Calculated properties

Calculations on phosphorus in the (001) face of silicon with the bromine chemical potential set to Δμ = −0.44 eV with DFT-r2SCAN yield a surface energy γ of 0.771 J m⁻², a chemical potential Δμ at clearing of -1.07 eV and an absolute chemical potential offset from the nearest phase boundary of 0.62 eV.